- ReW3 (space group R-3m): PBE formation energy per atom 0.05 eV/atom
- Ge3Si (space group P3m1), -0.5% axial strain in the [0001] direction: Tersoff (force field) lowest zone-center optical phonon frequency (negative if imaginary) 118.8 cm^-1
- zinc-blende PbSe: PET-MAD-S 1.6 (machine-learned potential) (remark: doubtful: it includes the strain energy of another functional's geometry) formation energy per atom -0.44 eV/atom; vs lab value: PbSe (Fm-3m): formation enthalpy -99.6 kJ/mol
- monoclinic BLiO2: PBEsol formation energy per atom -2.45 eV/atom; vs lab value: formation enthalpy -1019.2 kJ/mol (monoclinic, 298 K)
- MoSSe, two-dimensional structure, isotropic in-plane strain of +2%: r2SCAN (remark: doubtful) CBM depth below vacuum 4.19 eV
- KMgP (space group P4/nmm), biaxial ε_∥ = -4.5%, (110) plane: PBEsol out-of-plane strain normal to (110) 2.135 %
- Hf2Si3C5 (space group P3m1), +3% biaxial strain in the (11-20) plane: PBEsol V/N 13.0 Å³/atom
- GeSi6Sn (space group P-42m), under 1 GPa: PBE0@PBE calculated direct band gap 1.237 eV
- AlB3N2P2 (space group P-6m2): rev-vdW-DF2 (remark: doubtful) c-axis length 13.38 Å
- BaCGeO (space group P3m1): LDA hole effective mass m_h* harmonically averaged over directions 2.142 m_0
- PdAuSn8 (space group C222), +2% biaxial strain in the (001) plane: PBEsol DOS near E_F (about ±0.2 eV) 0.467 states/eV per atom
- S2SnZr (space group R-3m): r2SCAN DOS near E_F (about ±0.2 eV) 0.529 states/eV per atom, ⟨v_F⟩ 5.788 10⁵ m/s
- Cd3HgS4 (space group Pm): PBE+D3(BJ) formation energy per atom -0.55 eV/atom
- FeLaSi (space group P4/nmm), +1% axial strain in the [110] direction: PBEsol average strain perpendicular to the loading direction -0.273 %
- α-Sn (space group Fd-3m): PBE DOS near E_F (about ±0.2 eV) 0.077 states/eV per atom, G_H 21.03 GPa, isotropic Young's modulus in the Voigt–Reuss–Hill (VRH) scheme 52.96 GPa, C11 56.35 GPa, C12 26.81 GPa, C44 26.64 GPa; vs lab value: C11 69 GPa (gray tin, 300 K), C12 29.3 GPa (gray tin), C44 36.2 GPa (gray tin, 300 K); Sn (I41/amd): shear modulus 19 GPa (single crystal), Young's modulus 50 GPa (293 K, annealed)
- KLaO6Ti2 (space group P4/mmm), biaxial ε_∥ = -3%, (100) plane: PET-OMat-S (machine-learned potential) V/N 11.7 Å³/atom